DFT results

- aqueous reaction of HOCl with Ge(GeH3)(OH)2-GeH3 (a model cluster for germanium) that oxidizes the Ge–Ge bond, with 3 extra water molecules treated explicitly, 1 mol L⁻¹ etchant, oxidation via a multistep mechanism: r²SCAN-D4/SMD//B3LYP-D4 (remark: this method missed its lab check; the change with temperature is unreliable; B3LYP-D4 and ωB97M-V disagree, so the saddle may be misplaced; ωB97M-V's barriers for Ge and SiGe are far above those from measured etch rates) log₁₀(k_TST/s⁻¹) per bond (80 °C, [etchant] = 1 M) 3.0
- the aqueous cleavage of the Si-C bond of Si(OH)2F-CH2SiH3 (a cluster model of SiC or SiCO) by OH⁻, 3 further explicit waters, etchant at 1 mol/L, associative path: PBE0-D3(BJ)/SMD//B3LYP-D4 (remark: this method missed its lab check; the change with temperature is unreliable) log₁₀(k_TST/s⁻¹) per bond (80 °C, [etchant] = 1 M) -4.4
- Ge-Ge bond cleavage by F⁻ in the germanium cluster model GeF3-GeH3 in water, with 3 extra explicit water molecules and 1 M etchant, via an associative route: ωB97M-V/C-PCM//B3LYP-D4 (remark: this method missed its lab check; the change with temperature is unreliable; ωB97M-V's barriers for Ge and SiGe are far above those from measured etch rates) log₁₀(k_TST/s⁻¹) per bond (80 °C, [etchant] = 1 M) -8.2
- NH3-assisted Si-Ge hydrolysis step in aqueous etching of SiGe (modeled by the SiH2(GeH3)-GeH3 cluster), 3 more waters included explicitly, 1 mol dm⁻³ etchant, proceeds directly with no adduct: r²SCAN-D4/SMD//B3LYP-D4 (remark: this method missed its lab check; the change with temperature is unreliable; ωB97M-V's barriers for Ge and SiGe are far above those from measured etch rates) log₁₀(k_TST/s⁻¹) per bond (80 °C, [etchant] = 1 M) 1.0
- acid hydrolysis of the Si–C bond in Si(CH2SiH3)2(OH)-CH2SiH3 (a cluster model of SiC or SiCO) by H3O⁺ in aqueous solution, dissociative mechanism, 3 additional explicit waters, etchant concentration 1 mol/L: ωB97M-V/C-PCM//B3LYP-D4 (remark: this method missed its lab check; the change with temperature is unreliable; probably too high, as the hydronium must stay beside the bond) log₁₀(k_TST/s⁻¹) per bond (80 °C, [etchant] = 1 M) -11.5, log₁₀(k_TST/s⁻¹) per bond (160 °C, [etchant] = 1 M) -8.9
- Ge-Si bond breaking by HF2⁻(aq) in SiGe modeled as a Ge(SiH3)(OH)2-SiH3 cluster, 1 further explicit water, etchant at 1 mol/L, associative path: LC-ωPBE-D3(BJ)/SMD//B3LYP-D4 (remark: this method missed its lab check; the change with temperature is unreliable; rough, as its top isn't a saddle; with so few waters the separated reactants lie too high, so the etchant seems too reactive; ωB97M-V's barriers for Ge and SiGe are far above those from measured etch rates) log₁₀(k_TST/s⁻¹) per bond (80 °C, [etchant] = 1 M) -10.7
- Si–C bond cleavage by aqueous OH⁻ in the low-k organosilicate cluster model SiF3-CH3, with 3 extra explicit water molecules and 1 M etchant, via an associative route: r²SCAN-D4/SMD//B3LYP-D4 (remark: this method missed its lab check; the change with temperature is unreliable) log₁₀(k_TST/s⁻¹) per bond (80 °C, [etchant] = 1 M) -5.9
- the aqueous cleavage of the Ge-O bond of Ge(OH)2F-OGe(OH)3 (a cluster model of GeO2) by acid hydrolysis with H3O⁺, 3 further explicit waters, etchant at 1 mol/L, associative path: LC-ωPBE-D3(BJ)/SMD//B3LYP-D4 (remark: this method missed its lab check; the change with temperature is unreliable; probably too high, as the hydronium must stay beside the bond) log₁₀(k_TST/s⁻¹) per bond (80 °C, [etchant] = 1 M) 3.0, log₁₀(k_TST/s⁻¹) per bond (160 °C, [etchant] = 1 M) 2.6
- Ge(SiH3)2(OH)-GeH3 + H2O2 reaction in water (Ge-Ge bond oxidation, SiGe cluster model), single-step oxidation in 1 M etchant, 3 extra water molecules treated explicitly: LC-ωPBE-D3(BJ)/SMD//B3LYP-D4 (remark: this method missed its lab check; the change with temperature is unreliable; B3LYP-D4 and ωB97M-V disagree, so the saddle may be misplaced; ωB97M-V's barriers for Ge and SiGe are far above those from measured etch rates) log₁₀(k_TST/s⁻¹) per bond (80 °C, [etchant] = 1 M) -17.3
- Si–Si bond scission by OH⁻ in water for the silicon model cluster SiH2F–SiH3, with 3 extra explicit water molecules and 1 M etchant, via an associative route: ωB97M-V/C-PCM//B3LYP-D4 (remark: this method missed its lab check; the change with temperature is unreliable; rough, as its top isn't a saddle) log₁₀(k_TST/s⁻¹) per bond (80 °C, [etchant] = 1 M) 5.8
- Hf-N scission by HCl at an oxidized Hf nitride surface (aqueous, cluster model Hf(OH)3-NH2), 3 extra explicit H2O, [preassociated etchant] = 1 M, via initial coordination of the entering group to the metal: LC-ωPBE-D3(BJ)/SMD//B3LYP-D4 (remark: this method missed its lab check; the change with temperature is unreliable; the metal has fewer neighbors than in many solids, so may react far more easily than its film; the metal may hold too few waters; ωB97M-V's barriers on metals are below measured ones) log10(k_Eyring/s⁻¹) per bond at 80 °C with 1 mol/L pre-associated etchant 3.3
- Si–N bond cleavage by HF together with H3O⁺ in the silicon nitride cluster model Si(OH)3-NHSi(OH)3 in aqueous solution, 3 extra explicit H2O, [preassociated etchant] = 1 M, associative mechanism: r²SCAN-D4/SMD//B3LYP-D4 (remark: this method missed its lab check; the change with temperature is unreliable; ωB97M-V's Si-N barriers are far below those from measured etch rates) log10(k_Eyring/s⁻¹) per bond at 80 °C with 1 mol/L pre-associated etchant 8.9
- the aqueous cleavage of the Si-Si bond of Si(OH)-Si at a corner of a ten-atom cage cut from silicon and capped with H, as on a (111) face (a cluster model of silicon) by OH⁻, 3 further explicit waters, etchant at 1 mol/L, direct path with no adduct: r²SCAN-D4/SMD//B3LYP-D4 (remark: this method missed its lab check; the change with temperature is unreliable; a lower path may exist) log₁₀(k_TST/s⁻¹) per bond (80 °C, [etchant] = 1 M) 0.3
- wet-etch reaction in which H3PO4 in water breaks the Si-Si bond of silicon modeled as a Si(SiH3)F2-SiH3 cluster, with 3 extra explicit water molecules and 1 M etchant, via an associative route: PBE0-D3(BJ)/SMD//B3LYP-D4 (remark: this method missed its lab check; the change with temperature is unreliable) log₁₀(k_TST/s⁻¹) per bond (80 °C, [etchant] = 1 M) -1.8, log₁₀(k_TST/s⁻¹) per bond (160 °C, [etchant] = 1 M) -1.0
- aqueous In-P scission with HCl as the etching species (In(OH)2(H2O)-PH2 cluster for InP), 3 extra explicit H2O, [preassociated etchant] = 1 M, via initial coordination of the entering group to the metal: PBE0-D3(BJ)/SMD//B3LYP-D4 (remark: this method missed its lab check; the change with temperature is unreliable; the metal has fewer neighbors than in many solids, so may react far more easily than its film; the metal may hold too few waters; ωB97M-V's barriers on metals are below measured ones) log10(k_Eyring/s⁻¹) per bond at 80 °C with 1 mol/L pre-associated etchant 0.4
- aqueous Ge-Si scission with HCl as the etching species (GeH2(SiH3)-SiH3 cluster for SiGe), direct mechanism with no adduct intermediate, 3 additional explicit waters, preformed etchant complex at 1 mol/L: LC-ωPBE-D3(BJ)/SMD//B3LYP-D4 (remark: this method missed its lab check; the change with temperature is unreliable; ωB97M-V's barriers for Ge and SiGe are far above those from measured etch rates) log10(k_Eyring/s⁻¹) per bond at 80 °C with 1 mol/L pre-associated etchant -11.7
- reaction in water in which HF and H3O⁺ jointly split the Ti–N bond of a TiF3-NH2 cluster mimicking an oxidized titanium nitride surface, 3 extra explicit H2O, [preassociated etchant] = 1 M, via initial coordination of the entering group to the metal: PBE0-D3(BJ)/SMD//B3LYP-D4 (remark: this method missed its lab check; the change with temperature is unreliable; the metal has fewer neighbors than in many solids, so may react far more easily than its film; the metal may hold too few waters; ωB97M-V's barriers on metals are below measured ones) log10(k_Eyring/s⁻¹) per bond at 80 °C with 1 mol/L pre-associated etchant 3.6
- the aqueous cleavage of the Si-O bond of Si(OH)3-OGa(OH)2(H2O) (a cluster model of a silicate of Ga) by H3PO4, 3 further explicit waters, etchant at 1 mol/L, associative path: PBE0-D3(BJ)/SMD//B3LYP-D4 (remark: this method missed its lab check; the change with temperature is unreliable; the metal has fewer neighbors than in many solids, so may react far more easily than its film; the metal may hold too few waters; forms with a further bridge, which can be much lower, were left out) log₁₀(k_TST/s⁻¹) per bond (80 °C, [etchant] = 1 M) 3.9, log₁₀(k_TST/s⁻¹) per bond (160 °C, [etchant] = 1 M) 3.9
- aqueous cleavage of the Si-O bond of SiH-O at a corner of the cage Si4O6, whose other corners bear H (a cluster model of hydrogen silsesquioxane) by water (helped by H3PO4), with 3 extra explicit water molecules and 1 M etchant, via an associative route: LC-ωPBE-D3(BJ)/SMD//B3LYP-D4 (remark: this method missed its lab check; the change with temperature is unreliable; a lower path may exist) log₁₀(k_TST/s⁻¹) per bond (80 °C, [etchant] = 1 M) 3.2, log₁₀(k_TST/s⁻¹) per bond (160 °C, [etchant] = 1 M) 3.2
- aqueous-phase Ge–Si bond scission in the SiGe cluster model Ge(SiH3)(OH)2-SiH3 by HF in the presence of HCl, 3 extra explicit H2O, [preassociated etchant] = 1 M, associative mechanism: ωB97M-V/C-PCM//B3LYP-D4 (remark: this method missed its lab check; the change with temperature is unreliable; ωB97M-V's barriers for Ge and SiGe are far above those from measured etch rates) log10(k_Eyring/s⁻¹) per bond at 80 °C with 1 mol/L pre-associated etchant -10.5
- HCl-induced indium–nitrogen bond cleavage in [In(OH)3–NH2]⁻(aq) (a molecular model of InN under basic conditions), 3 extra explicit H2O, [preassociated etchant] = 1 M, via initial coordination of the entering group to the metal: PBE0-D3(BJ)/SMD//B3LYP-D4 (remark: this method missed its lab check; the change with temperature is unreliable; the metal has fewer neighbors than in many solids, so may react far more easily than its film; the metal may hold too few waters; ωB97M-V's barriers on metals are below measured ones) log10(k_Eyring/s⁻¹) per bond at 80 °C with 1 mol/L pre-associated etchant 7.8
- the aqueous oxidation of the Ge-H bond of GeH(GeH3)(OH)-H (a cluster model of germanium) by H2O2, 3 further explicit waters, etchant at 1 mol/L, one-step oxidation: LC-ωPBE-D3(BJ)/SMD//B3LYP-D4 (remark: this method missed its lab check; the change with temperature is unreliable; B3LYP-D4 and ωB97M-V disagree, so the saddle may be misplaced; ωB97M-V's barriers for Ge and SiGe are far above those from measured etch rates) log₁₀(k_TST/s⁻¹) per bond (80 °C, [etchant] = 1 M) -15.8
- the aqueous cleavage of the Sn-O bond of Sn(OH)3-OSi(OH)3 (a cluster model of a silicate of Sn) by HF with H3O⁺, 3 further explicit waters, etchant at 1 mol/L, its parts already together, a path on which the metal first binds the new group: LC-ωPBE-D3(BJ)/SMD//B3LYP-D4 (remark: this method missed its lab check; the change with temperature is unreliable; the metal has fewer neighbors than in many solids, so may react far more easily than its film; the metal may hold too few waters; ωB97M-V's barriers on metals are below measured ones; forms with a further bridge, which can be much lower, were left out) log10(k_Eyring/s⁻¹) per bond at 80 °C with 1 mol/L pre-associated etchant 2.3
- aqueous oxidation of the Si-B bond of SiH2(OH)-BH3⁻ (a cluster model of boron-doped silicon) by peracetic acid, single-step oxidation in 1 M etchant, 3 extra water molecules treated explicitly: PBE0-D3(BJ)/SMD//B3LYP-D4 (remark: this method missed its lab check; the change with temperature is unreliable) log₁₀(k_TST/s⁻¹) per bond (80 °C, [etchant] = 1 M) -1.8